DFT results

Formula	Space group	System	Method	Remark	Result
GaLa4PS2	P2/m	-	GGA-PBEsol	-	softest optical mode frequency at q = 0 (negative if unstable) 78.17 cm-1
Na<sub>3</sub>Ir<sub>3</sub>SeS<sub>5</sub>	#8	-	GGA-PBEsol	-	bulk modulus B<sub>0</sub> 72 GPa
SrCaNCl	#187	-	GGA-PBEsol	-	polycrystalline shear modulus in the Voigt-Reuss-Hill approximation 34.49 GPa; Young's modulus (Voigt–Reuss–Hill average) 86.35 GPa; ΔE relative to P63mc 0.28 meV atom⁻¹; Poisson's ratio (Voigt–Reuss–Hill average) 0.252; aggregate compressional wave velocity V<sub>P</sub> 5.369 km/s
InAuCu<sub>2</sub>Sn<sub>8</sub>	#139	-	DFT-LDA	doubtful: it includes the strain energy of another functional's geometry	formation energy from the elements 0.02 eV atom⁻¹
Sc<sub>2</sub>ZnO<sub>4</sub>	#160	at 12 GPa	r²SCAN	-	lattice parameter a 3.314 Å; c lattice constant 25.30 Å; ρ<sub>calc</sub> 4.541 g/cm³; average nearest-neighbour interatomic distance 1.970 Å; shortest O–neighbor distance in the first coordination shell 1.913 Å; d<sub>max</sub> from O to its first coordination shell 2.143 Å
CoNiW<sub>2</sub>P<sub>4</sub>	#164	-	SevenNet-0 (machine-learned potential)	-	bulk modulus B<sub>0</sub> 180 GPa
lithium aluminum disulfide	#122	-	EV93	-	m<sub>h</sub>* (harmonic average over directions) 0.852 mₑ
RbAgBr<sub>2</sub>	#166	on the lattice of RbKBr2	DFT-LDA	without LO-TO splitting	highest Γ-point phonon frequency 94 cm-1